First-principles data

1. a-In–Ga–Zn–O with cation ratio In:Ga:Zn = 2:1:3, O atom (neighbours Zn at 1.85 Å (which has 4 O), Zn at 1.94 Å (5 O), In at 2.16 Å (4 O); 3.3 Å from the defect) at an O vacancy holding one H (charge -1; as H on metal; the missing O was bonded to 3 In; nearest metals In at 2.1 Å, In at 2.6 Å, In at 2.6 Å, Ga at 2.6 Å and Ga at 3.1 Å): r²SCAN (remark: not checked against measurements; a learned potential made the glass; the structure isn't a minimum in HSE06; it may ionize in a larger cell; metals trap two of the electrons, and in HSE06 such forms are almost never as stable as charge +1; without the cell's charged background, about 0.2 eV higher per unit of positive charge; with the core hole its sign may differ) initial-state O 1s binding-energy shift (relative to its element's mean in the defect-free film) -0.67 eV, initial-state O 1s binding-energy shift (relative to the same atom without the defect) -0.34 eV
2. interfacial Zn at coincident Ru(0001)/TaN(0001) (WC type, N-terminated), A = 1.01 nm² per solute, coincidence lattice of 16:13 surface meshes, azimuthal rotation 13.9°, TaN strained by 2.2% and 2.2%: PBEsol (remark: the same calculation in r2SCAN missed its lab check; an idealized interface, with no sites tried inside the TaN; the fracture surfaces are metastable) Rice-Wang change in the work of separation per solute atom (negative if embrittling) (solute on the TaN fracture surface) 0.28 eV
3. Ge(100)-(2×1):H (one H on each dimer atom) with 4.7 H per nm² replaced by F, 1.28 nm² supercell: r2SCAN+rVV10 number of broken back bonds in the cell 0
4. 4H-CSi, nitrogen dopant on a carbon site complexed with a vacancy on the silicon sublattice (NC–VSi), at the h site of C and the k site of Si, spin moment 2 μB in charge state -1 and 1 μB in charge state -2: DD-r2SCAN (remark: such values missed their lab check) relaxation energy (charge -1, from the geometry of charge -2) 0.35 eV, Huang Rhys factor (charge -1, from the geometry of charge -2) 4.7, effective phonon energy (charge -1, along the -1/-2 configuration coordinate) 64 meV, relaxation energy (charge -2, from the geometry of charge -1) 0.35 eV, Huang Rhys factor (charge -2, from the geometry of charge -1) 4.5, effective phonon energy (charge -2, along the -1/-2 configuration coordinate) 68 meV
5. SiO2(101) (α-cristobalite, 4.9 single silanols/nm²), band of the Si-O stretch of OH bonded to Si (mixed with the bend of OH bonded to Si; motion of the slab's own bonds; the higher in wavenumber of 2 such; 2 modes per cell) at the reacting site before the step O-H* + Hf(MeCp)2Me(OMe) → O-Hf(MeCp)2Me* + MeOH, 1.6 nm² surface cell: r2SCAN+rVV10 (remark: not checked against measurements) infrared intensity (per cell, field normal to the surface) 12 km/mol
6. zinc-blende SZn, chlorine dopant on a sulfur site complexed with interstitial hydrogen (Cl_{S}–H_{i}), charge 0, C2v symmetry, local vibrational mode: the 2nd highest of 4, a bend or wag of H across its bonds to Zn and Zn: r²SCAN share of the mode's kinetic energy (on the defect's H) 0.97, share of the mode's kinetic energy (on the defect's Cl) 0.02, angle of the motion from a ⟨100⟩ direction (for the defect's H) 0 degrees
7. aqueous TaO(OH)2-OTaO(OH)2 + HF2⁻ reaction (Ta–O cleavage, Ta2O5 cluster model), no further explicit waters, etchant at 1 mol/L, a path on which the metal first binds the new group: ωB97M-V/C-PCM//B3LYP-D4 (remark: this method missed its lab check; rough, as its top isn't a saddle; the metal has fewer neighbors than in many solids, so may react far more easily than its film; the metal may hold too few waters; with so few waters the barrier may be far off; ωB97M-V's barriers on metals are below measured ones; forms with a further bridge, which can be much lower, were left out) Gibbs energy barrier at 25 °C (largest rise from the reactants or any minimum reached first) 64.9 kJ/mol, log10 of the Eyring rate per bond in s⁻¹ (25 °C, 1 mol/L of etchant) 1.4
8. Ta diffusion along the Σ5 (310)[001] symmetric tilt grain boundary in fcc Rh: RPBE (remark: the same calculation in r2SCAN missed its lab check) energy of the substitutional Ta above the most stable state of Ta there 0.00 eV, energy of the pair of substitutional Ta and a vacancy on Rh sites above the most stable state of Ta there 1.24 eV, energy of the Ta interstitial or interstitialcy above the most stable state of Ta there 0.99 eV
9. OSG network (SiCOH) of composition Si32C16O48H32 whose bridging units are 25% CH2, reaction Si-C + HBr → Si-Br + H-C of one molecule with one Si-C bond, attack at the Si of one SiO2C2 unit, 1.85 Å bond taken as typical, leaving C attached to 2 H and 2 Si at 109°, 109° and 110° to this bond: r2SCAN on r2SCAN+rVV10 geometries (remark: not checked against measurements; the glass is a bond-switching model) energy of the molecule beside the bond before it reacts (relative to the free gas and the empty glass) 0.55 eV
10. theta-Al2O3 (C2/m), gallium dopant on an aluminum site complexed with a hafnium dopant on an aluminum site (GaAl–HfAl), charge 0, spin 1/2, on the Al site with 4 O at a mean 1.77 Å and the Al site with 6 O at a mean 1.93 Å, about C1 symmetry, nucleus: O with 2 Al at 1.76 to 1.80 Å and 1 Ga at 1.87 Å, 3.24 Å from the atom with the most spin: HSE06 (remark: this charge is never the stable one) isotropic ¹⁷O hyperfine coupling a -145 MHz, axial ¹⁷O hyperfine coupling b (A∥ = a + 2b) -15.9 MHz, quadrupole coupling eQVzz/h of ¹⁷O 4.27 MHz, field-gradient asymmetry η 0.45, net spin on the atom (in its Voronoi cell) 0.113 electrons, net s spin on the atom (in its PAW sphere) 0.016 electrons
11. β-Ga2O3, interstitial hydrogen complexed with interstitial oxygen (H_{i}–O_{i}), spin-polarized, total moment 1 μB at charge state +2 and 0 μB at charge state +1: DD-r2SCAN (remark: the pair isn't bound at some charges; such values missed their lab check) relaxation energy (charge +2, from the geometry of charge +1) 1.57 eV, Huang Rhys factor (charge +2, from the geometry of charge +1) 45, effective phonon energy (charge +2, along the +2/+1 configuration coordinate) 31 meV, relaxation energy (charge +1, from the geometry of charge +2) 1.85 eV, Huang Rhys factor (charge +1, from the geometry of charge +2) 42, effective phonon energy (charge +1, along the +2/+1 configuration coordinate) 41 meV
12. GaN, beryllium dopant on a gallium site complexed with a magnesium dopant on a gallium site (BeGa–MgGa), charge -1, spin 1/2, about C1 symmetry, nucleus: Ga with 4 N at 1.93 to 1.97 Å, 1.97 Å from the atom with the most spin: r2SCAN on HSE06 geometries quadrupole coupling eQVzz/h of ⁶⁹Ga 5.86 MHz, net spin on the atom (in its Voronoi cell) -0.006 electrons
13. rhombohedral LiNbO3 (R3c), manganese dopant on a lithium site (MnLi): r²SCAN unpaired electrons (charge +6) 0.0, unpaired electrons (charge +5) 1, unpaired electrons (charge +4) 2, unpaired electrons (charge +3) 3, unpaired electrons (charge +2) 4, unpaired electrons (charge +1) 5
14. amorphous indium zinc oxide with an atomic In:Zn ratio of 2:1, Zn atom (bonded to 4 O at 1.94 to 2.09 Å), non-defective cell, melt-quench realization 6: r²SCAN (remark: such values missed their lab check; a learned potential made the glass) quadrupole coupling C_Q of ⁶⁷Zn -21.6 MHz, field-gradient asymmetry η 0.85
15. OZn, copper dopant on a zinc site complexed with interstitial lithium (Cu_{Zn}–Li_{i}), charge state 0: r²SCAN (remark: such values missed their lab check, which had only other elements) initial-state Zn 2p binding-energy shift from the perfect crystal (mean over 3 atoms 3.1 Å from the defect's centre) 0.21 eV, initial-state Zn 2p binding-energy shift from the perfect crystal (mean over 2 atoms 3.3 Å from the defect's centre) 0.15 eV, initial-state Zn 2p binding-energy shift from the perfect crystal (one atom 3.5 Å from the defect's centre, the lower in value of 2 sorts there) -0.03 eV, initial-state Zn 2p binding-energy shift from the perfect crystal (one atom 3.5 Å from the defect's centre, the higher in value of 2 sorts there) 0.35 eV
16. the reaction CH2C(O)CHCCH* → CH2C(O)CHCC* + H* on Al-terminated NiAl(100): harmonic transition-state theory on rev-vdW-DF2 (remark: this method missed its lab check on barriers) log10 of the forward rate constant in s⁻¹ (200 °C) 0.4, log10 of the forward rate constant in s⁻¹ (300 °C) 2.7, log10 of the forward rate constant in s⁻¹ (400 °C) 4.3, log10 of the backward rate constant in s⁻¹ (300 °C, per site at unit coverages) 5.0
17. C (Fd-3m), interstitial C, net spin 1 μB at charge -1 and 0 μB at charge -2, in a metastable form at charge -2: DD-r2SCAN (remark: one charge would lose its carrier to a band; such barriers missed their lab check, and real ones can be far lower) classical capture barrier from the configuration-coordinate curves (electron capture at charge -1) 0.04 eV, Marcus capture barrier (electron capture at charge -1) 0.04 eV
18. Si (Fd-3m), Mn_Si at a 60-degree perfect dislocation, Burgers vector 1/2⟨110⟩, line along ⟨110⟩, glide plane (111), core structure: glide set, with a 5/7 ring and its core atoms paired along the line, one defect per 15.4 Å of line: r²SCAN (remark: this method missed its lab check) binding energy to the dislocation (positive if they attract, Fermi level 0.21 eV above the valence band) 1.38 eV, binding energy to the dislocation (positive if they attract, Fermi level 0.34 eV above the valence band) 1.38 eV
19. interstitial oxygen close to the interface of o-Hf0.5Zr0.5O2(100) with amorphous Al2O3, 2.4 Å into the amorphous Al2O3 from interface 1, bonded to 4 Al at charge 0, bonded to 3 Al at charge -2, Fermi level at the VBM of orthorhombic Hf0.5Zr0.5O2, against O2 molecules: r²SCAN (remark: one site in one model; not converged with the cell's size; not checked against measurements) formation energy (charge -1) 2.58 eV, formation energy (charge -2) 4.12 eV
20. unpassivated clean GaAs(110) surface, neutral Ge atom on Ga's site, 1.35 nm² supercell: RPBE//r2SCAN+rVV10 (remark: r2SCAN+rVV10 missed its lab check) segregation energy from the sixth atomic layer to the top atomic layer (negative if favourable) -0.66 eV, segregation energy from the sixth atomic layer to the second atomic layer (negative if favourable) -0.11 eV, segregation energy from the sixth atomic layer to the third atomic layer (negative if favourable) -0.19 eV, segregation energy from the sixth atomic layer to the fourth atomic layer (negative if favourable) 0.04 eV
21. rhombohedral BaTiO3 (R3m), In on Ti's site: r2SCAN with HSE06 band edges (remark: a further charge may be stable; this method missed its lab check) highest stable charge 1 e, lowest stable charge -1 e
22. slab model of the tetragonal ZrO2 (101) surface (P42/nmc, free-standing, 6 cation layers), indexed on a 3.6 × 3.6 × 5.2 Å cell, with 2 H2O taken up on each face, doped with 1 Si for Zr per 45 Å² cell, dopants in the second cation layer: r2SCAN+rVV10 (remark: not checked against measurements; sensitive to the arrangement of H) change on doping in the vacuum-level step (face near the dopants minus far face) 0.30 eV
23. interstitial nitrogen just below the ruthenium (10-11) surface, least tightly bound of 7 adsorbed N per cell (10.6 per nm²), incorporated at its most favorable site up to 2.15 Å into the slab, with the others kept on the surface: RPBE on rescaled rev-vdW-DF2 geometries (remark: the same calculation in rev-vdW-DF2 missed its lab check on pure metals; reference state: metastable, as a structure with two adatoms bonded lies lower) energy relative to N on the surface 0.17 eV
24. amorphous In-Ga-Zn oxide (In:Ga:Zn = 3:1:1), O atom (bonded to 3 In and 1 Ga; 2.47 Å from the defect) at an O vacancy with one H 2.8 Å away (charge -1; as H on metal; the missing O was bonded to 3 In; the metals nearest to the vacant site are In at 1.6 Å, In at 1.8 Å, In at 2.3 Å, In at 3.2 Å and Ga at 3.6 Å): HSE06 on r2SCAN geometries (remark: such values missed their lab check; a learned potential made the glass; it may ionize in a larger cell; metals trap two of the electrons, and in HSE06 such forms are almost never as stable as charge +1) quadrupole coupling C_Q of ¹⁷O -2.18 MHz